Computed values

We ran r2SCAN on a germanium–fluorine defect pair (Ge_Si–F_C) in 4H-SiC (4H, q = -1, C site (4 × Si at 1.88–1.90 Å) + Si site (4 × C at 1.88–1.89 Å)) (remark: such values missed their lab check; the frozen core may make Si's shifts 10 to 20% too large) and found that its initial-state Si 2p core-level binding energy shift relative to the pristine crystal for an atom 2.2 Å from the defect center is 0.12 eV, its initial-state Si 2p core-level binding energy shift relative to the pristine crystal for an atom 2.3 Å from the defect center is 0.42 eV, its initial-state Si 2p core-level binding energy shift relative to the pristine crystal for an atom 2.9 Å from the defect center is -1.05 eV, its initial-state Si 2p core-level binding energy shift relative to the pristine crystal for an atom 3.3 Å from the defect center is -0.41 eV, its initial-state Si 2p core-level binding-energy shift relative to the perfect crystal (single atom 3.5 Å from the defect center, lower value of the 2 inequivalent sites at that distance) is -0.41 eV and its Si 2p BE shift vs. defect-free bulk in the initial-state approximation (single atom 3.5 Å from the defect centre, higher-valued of 2 environments at this distance) is -0.32 eV.